Calculated properties

Compound & Space group & Case & Theory & Remark & Result \\
\hline
BaV2F6 & P-31m & (11-20) surface plane, 8.3 Å thick film & DFT-r2SCAN & not the ground state & ionization potential 3.29 eV \\
HgZn3STe3 & P3m1 & neutral Hg-on-S antisite defect (Hg_S), calculated in a cell of 32 atoms & DFT-r2SCAN & - & mean outward shift of the defect site's first shell of neighbours 0.200 Å; largest shift of a host atom 0.375 Å \\
Tb2Fe2CSi2 & C2/m & - & MACE-MPA-0 (machine-learned potential) & - & volume 15.5 Å³ per atom \\
MnAl & I4_1/amd & - & DFT-PBEsol & - & calculated band gap 0.00 eV \\
Rh5Ni4 & I4/mmm & (101) surface, 13.2 Å film & HISS & - & density of states within about 0.2 eV of the Fermi level 0.289 states/eV per atom; spin polarisation near the Fermi level -32.54 %; largest spin moment on one atom 1.445 μB \\
KAg3ClF5 & Pm & - & DFT-PBEsol & doubtful: the cell and its end members may not have kept one structure & energy of mixing from KAg3Cl6 and KAg3F6 in the Cmmm structure 12.65 meV/atom \\
Cu5Zn4In & P4/mmm & - & DFT (LDA) & - & density of states within about 0.4 eV of the Fermi level 0.221 states/eV per atom \\
VPdTe4 & - & Fe on the vanadium site (Fe_V) in a sheet, 1-in-6 replacement & DFT-PBEsol & - & lattice constant a 3.650 Å; lattice constant b 6.256 Å; height between the outermost atoms 3.872 Å; mean distance from the doped site to its 6 nearest neighbours 2.529 Å; change in area per atom 1.787 % \\